First-principles data

formula	symmetry	system	functional	remark	result
Pca2_1 ZrO2:Y with 6.25% Y on the cation sublattice and 1.56% compensating plus 3.12% uncompensated V_O on the O sublattice	-	fully relaxed, single Zr30Y2O61 SQS	r²SCAN	not checked against measurements	Hill-averaged bulk modulus 194 GPa; shear modulus (Voigt–Reuss–Hill average) 95 GPa
HN(CH3)2 adsorbed on Si-terminated ZrSi2(021) (axes c < a < b)	-	-	rev-vdW-DF2	this method missed its lab check	binding energy to the surface (negative if bound) -1.06 eV; ΔE_f (vs. CH4(g), NH3(g), H2(g)) 0.83 eV
Si2N2O	Cmc21	Cu_Si center, most favourable atomic arrangement for each defect charge	DD-r2SCAN	not checked against measurements	minimum principal component of the elastic dipole tensor, charge state -3, Fermi level at the valence band maximum (positive for expansion) 10.6 eV; intermediate principal double-force moment of the defect (elastic dipole, positive = expansive), charge -3, Fermi level at the top of the valence band 16.4 eV; largest elastic dipole eigenvalue at charge -3, Fermi energy at the valence-band maximum (positive if the lattice expands) 22.0 eV
the aqueous equilibrium [Sb(OH)3] + H2O ⇌ [Sb(OH)4]⁻ + H⁺	-	-	PBE0-D3(BJ)/SMD//B3LYP-D4 with 12 explicit outer waters	the same calculation in ωB97M-V/SMD missed its lab check; the method's mean absolute error on like measurements is 2.2 log units	pK_a at 25 °C 12.2
polar orthorhombic HfO2	Pca21	Mg_Hf–H_i center, most favourable atomic arrangement for each defect charge	HSE	the pair may not be bound; not checked against measurements	relaxation volume (charge state -3, electron reservoir at the VBM) 6.5 Å^3; Ω_rel for q = -3 with E_F at the conduction-band minimum 2.3 Å^3; strain derivative of the defect formation energy, dE_f/dε, for biaxial tension in the (001) plane, q = -3, E_F at the VBM -59 meV/%; strain sensitivity of the charged-state formation energy at the VBM, q = -3, uniaxial tensile stress along [100], signed per unit tensile strain 51 meV/%
the reaction CH3CH(CH3)CH3* → CH3C(CH3)CH3* + H* on Si-terminated tetragonal WSi2(112)	-	-	rev-vdW-DF2	-	TS C···H distance (bond cleavage) 1.52 Å; abs(ν_imag) at the TS, rigid slab 1187 cm⁻¹; net Bader charge of the adsorbate at the transition state -0.38 e; zero-point energy contribution to the forward activation barrier -0.16 eV
TiSi2	Fddd	P_Si center, a < b < c axis setting	PBEsol + defect scattering theory	not checked against measurements	orientationally averaged specific residual resistivity (dilute limit) 1.55 μΩ cm per at.%
Al-doped polar orthorhombic Hf0.5Zr0.5O2 (Pca2₁) with Al on 12.5% of cation sites and charge-compensating vacancies on 3.12% of O sites	-	fully relaxed, single Hf14Zr14Al4O62 SQS	GGA-PBEsol	not checked against measurements; the polar phase is strongly distorted; a more distorted form of the stress-free polar phase is lower	unit-cell edge length a 5.218 Å; unit-cell dimension along the b axis 4.995 Å; lattice constant c 5.027 Å
amorphous Al2O3 surface with OH at an areal density of 7.2 nm⁻²	-	surface O atom (bonded to 2 Al; 4.8 Å below the adsorbate-free surface's top heavy atom) beside reacted Mo(NMe2)4 (turned into C8H25MoN4 (with H from the slab, on O)), θ = 0.90 nm⁻²	r2SCAN ΔSCF on r2SCAN+rVV10 geometries	its lab check passed, but had no case like this; one small patch, and a learned potential made the glass; the surface is metastable, as it has a lower form; other products may be lower	O 1s core-level binding energy (CLBE, from the surface's pre-adsorption vacuum level, aligned to one measured peak) 534.75 eV; XPS chemical shift of O 1s from the substrate component -1.28 eV; initial-state contribution to the substrate-referenced oxygen 1s binding-energy shift -1.16 eV; screening component of the substrate-referenced oxygen 1s binding-energy shift -0.12 eV
Sm-doped polar orthorhombic HfO2 (Pca2₁) with Sm on 12.5% of cation sites and charge-compensating vacancies on 3.12% of O sites	-	no applied stress, Hf28Sm4O62 quasirandom supercell (one configuration), homogeneous reversal via polar-spacer layer interchange	r²SCAN	not checked against measurements	activation barrier for ferroelectric switching 50.1 meV per formula unit; energy offset of the reversed-polarization state from the starting state, without dopant migration 46.1 meV per formula unit; ½ΔP on switching, c-axis component 40.4 μC cm⁻²
SiH4/WC(0001) (W-terminated, clean)	-	1.14 intact molecules per nm²	r2SCAN+rVV10	this method missed its lab check; at best metastable, as a reacted form is lower in r2SCAN+rVV10	ΔE_ads (negative means binding) -3.02 eV
aqueous conversion of [MoO(O2)3]²⁻ (roughly pentagonal bipyramidal, singlet, ligand bound by 6 O) to [MoO(HO2)(O2)2(OH)]²⁻ (pentagonal bipyramidal, singlet, ligand bound by 5 O, protonated at O)	-	balanced by liquid water; ligand, in any protonation state: peroxide	LC-ωPBE-D3(BJ)/SMD//B3LYP-D4 with no outer waters	not checked against measurements	standard ΔG at 25 °C 27.1 kJ mol⁻¹
amorphous MoO3 with 4.1 OH per nm² (a model of molybdenum's native oxide)	-	inhibitor layer of butanethiol (bound by BuSH + OH* → C4H9S* + H2O), 1.46 nm² cell	rev-vdW-DF2//r2SCAN+rVV10	r2SCAN+rVV10 missed its lab check on layers' densities and losses; one patch of a glass that a learned potential made; the full layer is unfavourable at 200 °C and 100 Pa; this layer may not form	ΔE per molecule added, θ = 3.4 → 4.1 nm⁻² 0.22 eV
Ru(0001) (clean surface)	-	MoCl5 adsorbed on a full inhibitor layer of butanal (bound by butanal → C4H7O* + ½ H2; 3.8 per nm²), less one molecule per cell,, 1.57 nm² supercell, gas pressure 10 Pa	transition-state theory on optB88-vdW//r2SCAN+rVV10	not checked against measurements; the inhibitors move aside, over an unknown barrier; with estimated vibrations	log₁₀ of the equilibrium fractional surface coverage of the undissociated molecule at 400 °C, reactions excluded 0.0
Rh	Fm-3m	S_i center	r2SCAN + defect scattering theory	-	residual resistivity per atomic percent in the dilute limit 3.83 μΩ cm per at.%
SiF3* → SiF2* + F* on the Si-terminated TaSi2(10-12) surface	-	-	rev-vdW-DF2	this method missed its lab check; the top lies below the separated reactants or products	forward activation barrier from the adsorbed reactant 0.22 eV
amorphous InGaZnO4 with a low mass density of 5.53 g cm⁻³	-	Ga atom (bonded to 4 O; 3.62 Å from the defect) at interstitial H (charge -1; as H on metal; nearest metals Zn at 1.6 Å, Zn at 1.7 Å, In at 3.2 Å, In at 3.4 Å and Zn at 3.4 Å)	r²SCAN	not checked against measurements; a learned potential made the glass; usually not the lowest form at this charge; without the cell's charged background, about 0.2 eV higher per unit of positive charge; with the core hole its sign may differ	Ga 1s XPS binding energy shift (initial-state approximation) referenced to the mean of all Ga sites in the defect-free film -0.49 eV; initial-state Ga 1s core-level shift (CLS) from the same atom's binding energy in the pristine structure -0.33 eV
adsorbate-free Ta(110) surface	-	ordered monolayer of the carboxylic acid C5H10O2 (R-COOH → RCOO* + ½ H2, R = butyl), packing density 4.35 molecules/nm², 1 per supercell	r2SCAN+rVV10 on rev-vdW-DF2 geometries	not checked against measurements; a carboxylate has bent over, and binds through its carbon too	energy of reaction per attached molecule starting from the unfunctionalised substrate and the gas (negative if downhill) -3.98 eV
Sc-doped layered hexagonal AlN (25% of cation sites, layers held flat)	-	Al36Sc12N48 SQS supercell, one configuration, coherent with wurtzite (0001) at -1% biaxial strain	r2SCAN+rVV10	-	volume per cation 19.86 Å^3; lattice constant ratio (c/a) 1.416; mean of the two in-plane normal stresses (positive in tension) -35.2 GPa
β-Si3N4	-	Si_i center, total spin moment of 1 μB in the +3 charge state and 0 μB in the +2 charge state, with a metastable structure in the +2 charge state	DD-r2SCAN + one-dimensional multiphonon theory with HSE06 coupling	the repulsion is overstated; such values missed their lab check badly, and real capture can be far faster	hole capture cross section by direct multiphonon emission at room temperature for the defect in charge state +2 1.3e-23 cm²
amorphous In-Ga-Zn oxide (In:Ga:Zn = 1:1:2)	-	O atom (neighbours Zn at 1.92 Å (which has 4 O), In at 2.13 Å (5 O), Ga at 2.16 Å (4 O), In at 2.21 Å (6 O); 2.45 Å from the defect) at an O vacancy (charge 0; the missing O was bonded to 2 Ga and 1 Zn; nearest metals Ga at 1.6 Å, Ga at 1.6 Å, Zn at 2.4 Å, Zn at 3.2 Å and Zn at 3.6 Å)	LAK ΔSCF on r2SCAN geometries	not checked against measurements; a learned potential made the glass	oxygen 1s core-level binding energy minus its mean value in the film without defects 0.25 eV
the gas-phase dissociation In(O)H⁻ → InH⁻ + O	-	-	ωB97M-V//ωB97X-D3(BJ)	not checked against measurements	fragmentation energy at 0 K 3.93 eV
In-Ga-Zn oxide (amorphous, 1:1:4 metal atomic ratio)	-	O atom (bonded to 1 Ga and 3 Zn; 3.42 Å from the defect) at an O vacancy holding one H (charge +1; as H on metal; the missing O was bonded to 1 Ga and 2 Zn; nearest metals Ga at 1.7 Å, Zn at 1.9 Å, Zn at 2.9 Å, Ga at 3.4 Å and Zn at 3.4 Å)	r²SCAN	such values missed their lab check; a learned potential made the glass	nuclear quadrupole coupling constant C_Q of ¹⁷O 3.62 MHz; electric field gradient asymmetry parameter 0.81
anatase TiO2	I41/amd	interstitial H, in its lowest form at each charge	HSE	not checked against measurements	minimum principal component of the elastic dipole tensor, charge state +1, Fermi level at the valence band maximum (positive for expansion) 2.4 eV; intermediate principal double-force moment of the defect (elastic dipole, positive = expansive), charge +1, Fermi level at the top of the valence band 3.7 eV; largest elastic dipole eigenvalue at charge +1, Fermi energy at the valence-band maximum (positive if the lattice expands) 4.9 eV
gas-phase dissociative electron attachment e⁻ + Ni(NMe2)2 → Ni(NMe2) + NMe2⁻	-	-	PBE0-D3(BJ)//ωB97X-D3(BJ)	not checked against measurements; a ground state's spin is unsure	thermodynamic threshold energy at 0 K 2.49 eV
RhAl	Pm-3m	random distribution of interstitial oxygen, defect-to-lattice-site ratio 11.8:100	GGA-PBEsol	not fully relaxed	d_min(O–O) 2.38 Å; d_min(O–Al) 1.76 Å; d_min(O–Rh) 2.01 Å; d_min(Al–Al) 2.69 Å; d_min(Al–Rh) 2.32 Å; d_min(Rh–Rh) 2.64 Å
W(001)/o-Hf0.5Zr0.5O2/W(001) capacitor with an excess of 6.0 O/nm²	-	O atom (bonded to 2 W at 2.03 to 2.17 Å and 2 Zr at 2.13 to 2.20 Å; 2.4 Å from the defect's centre; 1.5 Å outside the electrode's outer plane that the polarization points towards) at interstitial H (0.4 Å outside the electrode's outer plane that the polarization points towards) in a stack	r²SCAN	one small model of the interface; the stack has a lower, rebuilt form	ground-state atoms-in-molecules (AIM) charge on O -1.27 e
α-ThSi2-type CaSi2	-	r2SCAN-relaxed structure	LAK	-	ρλ along the a axis at constant λ 18.6 ×10⁻¹⁶ Ω m²; ρλ along the c axis at constant λ 33.7 ×10⁻¹⁶ Ω m²; resistivity-mean free path product ρλ in the constant-λ approximation (from the orientationally averaged conductivity) 21.9 ×10⁻¹⁶ Ω m²
Me-amd adsorbed on Al/Ni-terminated NiAl(110) precovered with 4.9 CN per nm²	-	1.64 nm² cell, Me-amd: N,N'-dimethylacetamidinate	optB88-vdW//rev-vdW-DF2	the same calculation in rev-vdW-DF2 missed its lab check on clean surfaces	ΔE_f (vs. CH4(g), NH3(g), H2(g)) 2.54 eV
Sb + Sb system (two neutral atoms in free space)	-	lowest-lying state found, measured from the free-atom dissociation limit	scalar-relativistic MP2	not checked against measurements	interatomic potential at 0.9 Å 479.3 eV; interatomic potential at 1 Å 303.3 eV; interatomic potential at 1.1 Å 193.1 eV; interatomic potential at 1.2 Å 124.5 eV; interatomic potential at 1.3 Å 81.36 eV; interatomic potential at 1.4 Å 53.58 eV
H interstitial near the Al2O3/Al0.25Ga0.75N(0001) interface	-	in a-Al2O3, 3.8 Å from interface 1 with the Ga face (0001) of Al0.25Ga0.75N, relaxed with 1 O bond(s) at charge +1 and 2 Al bond(s) at charge -1	TASK	one site in one model; its depth differs with its charge; the same calculation in HSE06 missed its lab check	Hubbard U of the defect level, U_eff, with q = 0 as the middle charge state -3.57 eV
gas-phase dissociation Zr(SiMe3)Cl3⁺ → ZrCl3 + SiMe3⁺	-	-	ωB97M-V//ωB97X-D3(BJ)	not checked against measurements	fragmentation energy at 0 K 0.58 eV